Calculated properties

According to PET-OMat-S (machine-learned potential), a (001)-oriented surface of rock salt thallium iodide (10.7 Å film) has a specific surface energy of 0.06 J/m^2.